First-principles data

With GGA-PBEsol, we obtain for hexagonal YNi₄Be (space group P6/mmm, No. 191) a ΔEf of -0.42 eV per atom.